First-principles data

DFT-PBEsol run on (101) surface of low cristobalite (SiO₂) carrying 2.4 Me3SiO and 2.4 OH groups per nm², band of the antisymmetric deformation of CH3 bonded to Si (10 modes per cell) at the reacting site after the step O-H* + SiMe3(NMe2) → O-SiMe3* + HNMe2, A_cell = 1.6 nm² (remark: such values missed their lab check in r2SCAN+rVV10; one of several forms of this termination; the product may have lower forms) finished: harmonic wavenumber (intensity-weighted mean) = 1380 cm-1
r2SCAN+rVV10 run on OH-terminated α-Al₂O₃(0001) with 15.3 bridging OH nm⁻², band of the bend of OH bonded to two Al (mixed with the rock of CH3 bonded to Si; the lower in wavenumber of 2 such; 3 modes per cell) at the reacting site before the step O-SiMe3* + ZnEt2 → O-ZnEt* + SiMe3Et (earlier: SiMe3(NMe2) binds at O-H and loses NMe2 as HNMe2), A_cell = 1.4 nm² (remark: such values missed their lab check in r2SCAN+rVV10) finished: harmonic wavenumber (intensity-weighted mean) = 829 cm-1
r2SCAN+rVV10 run on (001) face of silicon (2×1 structure, rest of the surface covered with H), gain peak (mostly the antisymmetric Ge-H stretch of GeH3 bonded to Ge) in the infrared difference spectrum (after less before, reacting groups only, field normal to the surface, 20 cm-1 line width) of the step Ge2H6(g) → Ge2H5* + H* (at the two atoms of one dimer (bare Ge and bare Ge)), A_cell = 2.4 nm² (remark: the product may have lower forms) finished: harmonic wavenumber = 2147 cm-1
RPBE at r2SCAN's lattice run on zinc-blende ZnSe (F-43m), Li on Zn's site next to interstitial H, charge 0, C3v symmetry, local vibrational mode: the highest of 3, mainly a stretch of Se-H (remark: the cell may be too small) finished: harmonic wavenumber (64-site cell, one k-point) = 2236 cm-1
r2SCAN+rVV10 run on HfO₂(1̄11) (monoclinic, hydroxylated, terminal OH 2.3/nm², bridging OH 2.3/nm²), band of the bend of OH bonded to two Hf (the highest in wavenumber of 4 such; one mode per cell) at the reacting site after the step O-HfCl3* + H2O → O-HfCl2(OH)* + HCl (earlier: HfCl4 binds at O-H and loses Cl as HCl), A_cell = 1.3 nm² (remark: such values missed their lab check in r2SCAN+rVV10; the product may have lower forms) finished: harmonic wavenumber = 827 cm-1, harmonic wavenumber with D in place of H = 609 cm-1
rev-vdW-DF2 run on clean (0001) surface of ruthenium, band of the C-H stretch of CH bonded to two C and Ru (4 modes per cell) at the reacting site before the step C5H5* → C5H4* + H* (earlier: Cp is adsorbed alone), A_cell = 1.0 nm² (remark: such values missed their lab check in r2SCAN+rVV10) finished: harmonic wavenumber (intensity-weighted mean) = 3077 cm-1
DFT-r2SCAN run on wurtzite GaN (No. 186), Fe substitutional on Ga adjacent to a P substitutional on N, charge -1, Cs symmetry, local vibrational mode: the highest of 3, mainly a stretch of Ga-P, in a phonon gap (remark: its lab check passed, but had no case like this) finished: harmonic wavenumber = 476 cm-1
rev-vdW-DF2 run on bare p(2x2) Ge(100) slab with buckled Ge–Ge dimers, band of the skeletal bend at Ge bonded to three Ge and N (mixed with the motion of the slab's own bonds; torsion of CH3 bonded to N; one mode per cell) at the reacting site after the step SiMe3(NMe2) → SiMe3* + NMe2*, A_cell = 1.3 nm² (remark: the product may have lower forms) finished: harmonic wavenumber = 289 cm-1